DFT results

When MgCd2ZnSe4(11-20) (P3m1) (10.5 Å slab) is calculated with HSE06 hybrid DFT, the CBM depth below vacuum is 3.78 eV.
We ran HSE06 hybrid DFT on a sheet of Cu2SnCl6 and found that its CBM depth below vacuum is 4.80 eV.
When K2PtSb2(100) (Cmcm) (13.8 Å slab) is calculated with r2SCAN meta-GGA, the CBM depth below vacuum is 2.29 eV.
When a sheet of Hf2SSe3 (P2/m) (2 layers) is calculated with r2SCAN meta-GGA, the CBM depth below vacuum is 5.07 eV.
We ran HSE06 hybrid DFT on Sr2TeH2(100) (I4/mmm) (6.2 Å slab) (remark: doubtful: the run may have ended in a false, metastable or unconverged electronic or spin state) and found that its CBM depth below vacuum is 3.23 eV.
When ordered Rb2Se0.5Te0.5(11-20) (R-3m) (8.7 Å slab) is calculated with TM, the CBM depth below vacuum is 1.95 eV.
When the (100) surface of MgCu2GeSe4 (I-42m) (5.7 Å film) is calculated with PBEsol+D3, the CBM depth below vacuum is 3.38 eV.
When SrV2O6(001) (C2/c) (5.6 Å slab) is calculated with vdW-DF2, the CBM depth below vacuum is 5.77 eV.
When a two-dimensional (2D) nanosheet of TeSe2 (C2/m) (N = 4 layers) is calculated with MVS, the CBM depth below vacuum is 3.98 eV.
We ran r2SCAN meta-GGA on the (11-20) surface of CoOsF6 (R-3) (5.2 Å film) and found that its CBM depth below vacuum is 6.18 eV.
We ran r2SCAN meta-GGA on the (110) surface of ScCrO4 (I41/amd) (4.8 Å film) and found that its CBM depth below vacuum is 5.39 eV.
When Cd3S2Te(010) (Fdd2) (12.8 Å slab) is calculated with HISS+SOC, the CBM depth below vacuum is 3.99 eV.
When the (010) surface of MgHgSe2 (Cm) (6.4 Å film) is calculated with HSE06 hybrid DFT, the CBM depth below vacuum is 3.85 eV.
When WVO4(100) (Pmn2_1) (5.6 Å slab) is calculated with r2SCAN+rVV10, the CBM depth below vacuum is 4.02 eV.
When a two-dimensional (2D) nanosheet of NiC4N2H8O4 (C2/m) (N = 2 layers) is calculated with DFT (PBEsol), the CBM depth below vacuum is 3.77 eV.
We ran vdW-DF-C09 on the (110) surface of CdGeN2 (I-42d) (8.6 Å film) and found that its CBM depth below vacuum is 4.56 eV.
We ran HSE06 hybrid DFT on Cd2HgO3(010) (Imm2) (10.8 Å slab) and found that its CBM depth below vacuum is 5.36 eV.
When Ba3MgGe2(010) (Ibam) (7.7 Å slab) is calculated with HSE06 hybrid DFT, the CBM depth below vacuum is 1.69 eV.
When chalcopyrite ZnSnN2(110) (10.0 Å slab) is calculated with HSE12, the CBM depth below vacuum is 4.46 eV.
When a neutral Sn-on-Se antisite (next to 2 Hf and 1 Sn) in a sheet of HfSn2S3Se3 (27-atom cell) is calculated with HSE06 hybrid DFT (remark: doubtful), the CBM depth below vacuum is 5.24 eV.
When a sheet of 3R-WS2 (R3m) (1 layer) is calculated with HSE06+D3(BJ), the CBM depth below vacuum is 3.77 eV.
When a two-dimensional (2D) nanosheet of h-BN (N = 3 layers) is calculated with HSEsol, the CBM depth below vacuum is 1.12 eV. In experiments on BN (cubic, F-43m), the electron affinity is -0.3 eV.
When MgPb3S4(11-20) (R-3m) (6.1 Å slab) is calculated with r2SCAN meta-GGA, the CBM depth below vacuum is 4.23 eV.
When a sheet of HfZrSSe3 is calculated with vdW-DF-C09 (remark: doubtful), the CBM depth below vacuum is 5.27 eV.
We ran optB88-vdW on a sheet of Pt3Sn2SeS9 (Cm) (2 layers) (remark: doubtful) and found that its CBM depth below vacuum is 4.90 eV.
We ran HSE03+SOC on CuInS2(100) (Pnma) (12.8 Å slab) and found that its CBM depth below vacuum is 4.70 eV. Experimentally, CuInS2 (chalcopyrite, I-42d) has an electron affinity of 4.04 eV.
We ran HSE06 hybrid DFT on Cs3Au2Br(110) (P4/mmm) (8.9 Å slab) and found that its CBM depth below vacuum is 1.82 eV.
When Rb2PdF3Br(110) (Amm2) (7.2 Å slab) is calculated with vdW-DF-C09 (remark: doubtful: the cells may differ in a second way, such as a distortion that only some of them made, so their differences needn't come from the stated change), the CBM depth below vacuum is 3.37 eV.
We ran HISS on a neutral Se vacancy (site 3 of 3) in a sheet of Hf2Pt2S3Se5 (36-atom cell) (remark: doubtful) and found that its CBM depth below vacuum is 5.58 eV.
When AgMnO2(010) (C2/m) (8.6 Å slab) is calculated with vdW-DF-C09 (remark: not the ground state), the CBM depth below vacuum is 3.75 eV.
When the (11-20) surface of RbNiInCl6 (P312) (12.7 Å film) is calculated with r2SCAN meta-GGA, the CBM depth below vacuum is 4.96 eV.
When the (111) surface of Mg2RuH6 (Fm-3m) (3.8 Å film) is calculated with vdW-DF-C09, the CBM depth below vacuum is 1.85 eV.